We ran r2SCAN+rVV10 with HSE06 band edges on Fm-3m Mg2Sn (110) deposited on F-43m BP (110) and found that its valence band offset of Mg2Sn with respect to BP is 1.24 eV and its conduction band offset of Mg2Sn with respect to BP is -0.666 eV.